Task: estimate the r2SCAN meta-GGA result for N_O (site 10 of 10) in monoclinic TaNbV2O10 (Pm, no. 6) (10% N).
Answer: length of lattice vector a 3.943 Å, b-axis lattice constant 3.715 Å, c-axis length 12.49 Å, average distance from the impurity site to its closest neighbour 1.690 Å and volumetric strain based on volume per atom 0.391 %

Task: estimate the PBE+D3(BJ) result for WSeS (P3m1).
Answer: length of lattice vector a 3.219 Å and c-axis length 18.64 Å

Q: What does PBE+D3(BJ) give for monoclinic ZrPtSe4 (P2/m, no. 10)?
A: The length of lattice vector a is 5.888 Å, the b-axis lattice constant is 3.754 Å, the c-axis length is 6.034 Å, the calculated density is 7.507 g cm⁻³, the ⟨dNN⟩ is 2.584 Å and the Zr–neighbour distance averaged over the 6 closest atoms is 2.680 Å.

Task: estimate the GGA-PBE result for C_N (site 3 of 3) in monoclinic ordered Hf0.125Zr0.875N (C2/m, no. 12) (6.25% C).
Answer: length of lattice vector a 11.27 Å, b-axis lattice constant 6.504 Å, c-axis length 5.625 Å, average distance from the dopant site to its 6 nearest neighbors 2.285 Å and volumetric strain based on volume per atom 0.511 %

Q: What does GGA-PBE give for Zr_Y in C15 YFe2 (Fd-3m, no. 227) (1 in 8)?
A: The length of lattice vector a is 7.233 Å, the average distance from the dopant site to its 16 nearest neighbors is 3.002 Å and the volumetric strain based on volume per atom is -1.193 %.

Task: estimate the GGA-PBEsol result for monoclinic SnGe3Si2N8 (C2, no. 5).
Answer: length of lattice vector a 9.555 Å, b-axis lattice constant 6.878 Å and c-axis length 6.688 Å

Task: estimate the r²SCAN+D3(BJ) result for Hg_Ga in 2H-gallium monosulfide (6.25% Hg).
Answer: length of lattice vector a 3.609 Å, c-axis length 15.29 Å, average distance from the dopant site to its 4 nearest neighbors 2.530 Å and volumetric strain based on volume per atom 0.319 %

Task: estimate the r2SCAN meta-GGA result for chalcopyrite AISe (I-42d, no. 122).
Answer: length of lattice vector a 6.151 Å and c-axis length 11.88 Å
In the lab, it shows a = 6.102, c = 11.69 Å (chalcopyrite, 298 K).